tetragonal ordered MnHg0.5Cd0.5 (space group I4/mmm) (compare: mixture) was studied in LDA against the same mixture relaxed again, where its energy in LDA above the mixture of its competing phases equals 478 meV per atom.
triclinic CuNiF7 (space group P-1) (compare: mixture) was studied in LDA against the same mixture relaxed again, where its energy in LDA above the mixture of its competing phases equals 11 meV per atom.
Within LDA against the same mixture relaxed again, monoclinic GeBO2 (space group C2) (compare: mixture) is found to have an energy in LDA above the mixture of its competing phases of 140 meV per atom.
Within LDA against the same mixture relaxed again, Zr2Ir2SbAs (space group P-4m2) (compare: mixture) is found to have an energy in LDA above the mixture of its competing phases of 20 meV per atom.
triclinic Li3WO4(OH) (space group P-1) (compare: mixture) was studied in LDA against the same mixture relaxed again, where its energy in LDA above the mixture of its competing phases equals 14 meV per atom.
Within LDA against the same mixture relaxed again, Ba3FeTiN4 (space group C2/c) (compare: mixture) is found to have an energy in LDA above the mixture of its competing phases of 9 meV per atom.
Within LDA against the same mixture relaxed again, triclinic Ba3CS (space group P-1) (compare: mixture) is found to have an energy in LDA above the mixture of its competing phases of 56 meV per atom.
Within LDA against the same mixture relaxed again, tetragonal ThGaSi (space group I41md) (compare: mixture) is found to have an energy in LDA above the mixture of its competing phases of 31 meV per atom.
Within LDA against the same mixture relaxed again, Mg2VO4 (space group Cm) (compare: mixture) is found to have an energy in LDA above the mixture of its competing phases of 87 meV per atom.
Ni3Pt4 (space group I4/mmm) (compare: mixture) was studied in LDA against the same mixture relaxed again, where its energy in LDA above the mixture of its competing phases equals 1 meV per atom.